Computed values

We ran transition-state theory on rev-vdW-DF2//r²SCAN+rVV10 on the reaction Ru(C6H6)(chd·H)* + H2 → Ru(chd·H)(H2)* + C6H6 (with the co-reactant's H-H bond parted) on amorphous HfO2 surface with an OH density of 6.7 nm⁻² and chemisorbed O-Ru(C6H6)(chd·H)* formed when Ru(C6H6)(chd) reacts at O-H* with H transferred to the chd ligand (1.19 nm² supercell, gas pressure 10 Pa) (remark: not checked against measurements; a lower path may exist; a structure isn't fully relaxed; one patch of a glass that a learned potential made; the saddle may be that of another motion; with estimated vibrations) and found that its log10 of the net rate per site in s⁻¹, ignoring competing reactions (150 °C) is -12.8, its log10 of the net rate per site in s⁻¹, ignoring competing reactions (250 °C) is -9.7, its log10 of the net rate per site in s⁻¹, ignoring competing reactions (350 °C) is -7.6 and its log10 of the net rate per site in s⁻¹, ignoring competing reactions (450 °C) is -6.1.